Formula & Symmetry & System & Theory & Remark & Result \\
\hline
MoTa3Zn8 & P3m1 & - & PBEsol+DMFT & - & largest paramagnetic-state d-shell local moment at long times 0.084 Bohr magnetons; largest instantaneous d-electron local moment 1.744 Bohr magnetons \\
HfFeAl5 & P4/mmm & - & PBEsol+DMFT & - & largest paramagnetic-state d-shell local moment at long times 0.207 Bohr magnetons; largest instantaneous d-electron local moment 1.637 Bohr magnetons \\
LaNi2O4 & C2/c & - & PBEsol+DMFT & - & largest paramagnetic-state d-shell local moment at long times 1.437 Bohr magnetons; largest instantaneous d-electron local moment 1.651 Bohr magnetons \\
YFeGe2 & R-3m & (11-20) surface, 6.0 Å film & PBEsol+DMFT & not the ground state & largest paramagnetic-state d-shell local moment at long times 1.891 Bohr magnetons; largest instantaneous d-electron local moment 2.341 Bohr magnetons; quasiparticle mass enhancement factor m*/m_b 3.180 \\